First-principles data

compound, symmetry, functional, result
orthorhombic Mg2CuN, Cmcm, r2SCAN meta-GGA, elastic constant (C44) 40.3 GPa; elastic constant (C55) 59.8 GPa; elastic constant (C66) 40.0 GPa
trigonal NiCrCl6, P-31m, r2SCAN+U+rVV10, reflectance (450 nm) 15 %; reflectance (550 nm) 11 %; reflectance (633 nm) 10 %; reflectance (650 nm) 10 %